Simulation summary

## monoclinic HfO2 (P2_1/c), Mn replacing Hf, charge +2, spin 5/2, about C1 symmetry, nucleus: Hf with 7 O at 2.02 to 2.29 Å, 3.89 Å from the atom with the most spin
r2SCAN on HSE06 geometries results
remark: hardly checked against measurements for such a metal; the isotropic part lacks core polarization
isotropic ¹⁷⁷Hf hyperfine coupling a: -5.25 MHz
axial ¹⁷⁷Hf hyperfine coupling b (A∥ = a + 2b): 0.18 MHz